Formula; System; Functional; Remark; Minimum Γ-point optical phonon wavenumber (24-atom cell, without LO/TO splitting) [cm^-1]; Highest zone-centre optical phonon frequency in the 24-atom cell without LO-TO splitting [cm^-1]
rutile-structured TiO₂; (001) film at +0.5% biaxial strain, space group I212121; PBEsol; "not checked against measurements; its symmetry isn't settled"; 4; 788